{"formula": "VS (vanadium monosulfide)", "sg": "P63mc, #186", "case": "two-up, two-down spin sequence", "xc": "GGA-PBEsol", "mean nearest-neighbour (NN) spacing [Å]": 2.294}